Simulation summary

We ran r²SCAN+rVV10//rev-vdW-DF2 on the reaction HfCp2Cl2* → Hf(cyclo[CCHCHCHCH])CpCl2* + H* on Si-terminated HfSi(210) (axes b < c < a) (remark: the same calculation in rev-vdW-DF2 missed its lab check) and found that its activation energy from the adsorbed reactant is 0.78 eV and its energy of the activated complex relative to the reactant in the gas phase is -1.31 eV. We ran rev-vdW-DF2 on the band of the rock of CH3 bonded to Si (mixed with the antisymmetric Si-C stretch of CH3 bonded to Si; the 2nd highest in wavenumber of 3 such; 2 modes per cell) at the reacting site before the step O-SiMe3* + [AlMe2(OiPr)]2 → O-Al2Me3(OiPr)2* + SiMe4 (earlier: SiMe3(NMe2) binds at O-H and loses NMe2 as HNMe2) on (101)-oriented alpha-cristobalite SiO2 with 4.9 Q3 Si-OH surface sites per nm² (in-plane cell area of 1.6 nm²) (remark: not checked against measurements) and found that its IR intensity per cell with the field normal to the surface is 0.4 km/mol. When platinum on the titanium site (Pt_Ti) in rutile TiO2 (P42/mnm) (charge -1, spin 1/2, about D2h symmetry, nucleus: O with 2 Ti at 1.87 to 1.88 Å and 1 Pt at 2.08 Å, 2.08 Å from the atom with the most spin, mean of 2 alike) is calculated with hybrid DFT (HSE06), the PAW-sphere p spin population of the atom is 0.007 electrons. When the dissociation of adsorbed AlH(CH3)2 into adsorbed AlH(CH3) and CH3 on mixed Al/Ir-terminated IrAl(110) precovered with 3.9 aluminum atoms per nm² (in-plane cell area 1.02 nm²) is calculated with harmonic transition-state theory on r²SCAN+rVV10//rev-vdW-DF2 (remark: the same calculation in rev-vdW-DF2 missed its lab check on clean surfaces' barriers; an adsorbed state may be short-lived; the saddle is mainly another motion than the bond's breaking), the 300 °C reverse rate constant per site at unit coverages, log10(k/s⁻¹) is -4.4. We ran hybrid DFT (HSE06) on beryllium on the zirconium site (Be_Zr) in monoclinic ZrO2 (P21/c) (charge -1, spin 1/2, about C1 symmetry, nucleus: O with 3 Zr at 2.06 to 2.12 Å, 2.86 Å from the atom with the most spin) (remark: this charge is never the stable one) and found that its isotropic part of the ¹⁷O hyperfine tensor is -3.85 MHz, its A_dip(¹⁷O) (A∥ = A_iso + 2A_dip) is -2.25 MHz, its ¹⁷O quadrupole coupling constant is -0.82 MHz, its asymmetry parameter η is 0.89, its ∫(ρ↑ − ρ↓) dV over the atom's Voronoi cell is 0.010 electrons and its l = 0 projected spin population in the atom's PAW sphere is 0.001 electrons. We ran PBEsol on HSE06 geometries on Y on Zr's site next to a vacancy of O in HfZrO4 (Pc) (polar orthorhombic phase, Hf and Zr in alternate (001) planes, charge +2, spin 1/2, on the O site with 1 Hf and 2 Zr at a mean 2.11 Å, about C1 symmetry, nucleus: Y with 7 O at 2.18 to 2.79 Å, part of the defect, 2.35 Å from the atom with the most spin) and found that its ∫(ρ↑ − ρ↓) dV over the atom's Voronoi cell is 0.000 electrons. We ran ωB97M-V//ωB97X-D3(BJ) on the product complex of the gas-phase ligand exchange MoOF4 + Al(N(CH3)2)3 → MoO(N(CH3)2)F3 + Al(N(CH3)2)2F (singlet spin state) (remark: not checked against measurements) and found that its enthalpy minus the summed enthalpies of the isolated reactants, all at 298 K is -223.6 kJ/mol. We ran r²SCAN-D4//ωB97X-D3(BJ) on the gas-phase protolysis Rh(EtCp)(chd) + HBr → Rh(chd)Br + EtCpH (EtCpH: 1-ethylcyclopentadiene, chd: 1,3-cyclohexadiene) (remark: the same calculation in ωB97M-V missed its lab check on transition metals' reaction enthalpies) and found that its heat of reaction ΔH at 298 K is 64.6 kJ/mol. When the reactant-side complex on the gas-phase abstraction pathway from RuH2(PF3)4 + Cl to RuH(PF3)4 + HCl (calculated as a doublet) is calculated with PW6B95-D3(BJ)//ωB97X-D3(BJ) (remark: not checked against measurements), the enthalpy minus the summed enthalpies of the isolated reactants, all at 298 K is -60.5 kJ/mol. We ran r²SCAN+rVV10 on As on Al's site in GaAlSb2 (P-4m2) (an ordered alloy) and found that its unpaired electron count at charge +2 is 0.0, its unpaired electron count at charge +1 is 1, its unpaired electron count at charge 0 is 0.0 and its local magnetic moment on the As atom in charge state +1, within its PAW sphere is 0.05 Bohr magnetons. When a Ga atom (bonded to 4 O at 1.81 to 1.89 Å) (the lower in coupling of 2 such) in amorphous indium gallium oxide with an atomic In:Ga ratio of 1:5 (undefected host, quenched structure no. 3) is calculated with HSE06 on r²SCAN geometries (remark: such values missed their lab check; a learned potential made the glass; the sign means little, as η is near 1), the C_Q (e²qQ/h) of ⁷¹Ga is -18.8 MHz. When gaseous MoHCl (name: chlorohydridomolybdenum) is calculated with binary-encounter-Bethe (BEB) theory on G0W0 levels//ωB97X-D3(BJ) (remark: not checked against measurements), the maximum total ionisation cross section by electron impact is 10.4 Å² and the electron impact energy at maximum σ_ion is 64 eV. When the reaction Ni(CH2CHCH2)2* → Ni(CH2CHCH2)* + CH2CHCH2* on Si-terminated NiSi2(111) precovered with 5.2 CH2CHCH2 per nm² (1.15 nm² cell) is calculated with harmonic transition-state theory on rev-vdW-DF2 (remark: this method missed its lab check on clean surfaces' barriers; the layer has a lower arrangement that the search missed; the layer rearranges into a higher form than its reference, and a lower one may exist; the search may have missed a lower arrangement of the layer; any barrier to entering the layer is left out; may be too fast, as any rise to the separated fragments isn't counted), the log10 of the reactive sticking coefficient at 300 °C, neglecting site blocking by the layer is -8.8. When the reaction Se-Se + CH3OH → Se-OCH3 + H-Se of one molecule with one Se-Se bond in GeSe2 in the amorphous state (at one 2.36 Å bond picked for a low transition state, with the attacked Se bonded to 1 Ge and 1 Se, and the leaving Se to 1 Se and 1 Ge at an angle of 101° to the bond) is calculated with r²SCAN on r²SCAN+rVV10 geometries (remark: not checked against measurements; a learned potential made the glass), the encounter complex energy relative to the infinitely separated molecule and glass is -0.02 eV. We ran DFT (r2SCAN) on an O atom (bonded to 2 In and 1 Zn; 3.16 Å from the defect) at an O vacancy holding two H (charge 0; as two H on metals; the missing O was bonded to 3 In and 1 Ga; nearest metals Ga at 1.9 Å, In at 2.3 Å, In at 2.4 Å, In at 2.8 Å and Zn at 3.3 Å) in low-density amorphous InGaZnO4 (5.53 g/cm³) (remark: such values missed their lab check; a learned potential made the glass; includes a lasting rearrangement of the glass) and found that its ¹⁷O C_Q is 5.41 MHz and its electric field gradient asymmetry parameter is 0.29. We ran DD-r²SCAN on a complex of oxygen on the carbon site and the hydrogen interstitial (O_C–H_i) in 4H-SiC (cubic-like C lattice site (k), N↑ − N↓ = 0 at charge +1 and 1 at charge 0 (moments in μB), local-minimum but not lowest-energy structure at charge +1) (remark: the carrier changes its orbital on the way; from an extrapolated curve; such barriers missed their lab check, and real ones can be far lower) and found that its classical electron capture barrier at charge +1 from the configuration coordinate diagram is 0.00 eV.